Computed values

At the HSE06+D3(BJ) level, Bi$_2$Au$_2$O$_2$SSe [P4mm] shows an electron effective mass of 0.26 m_e.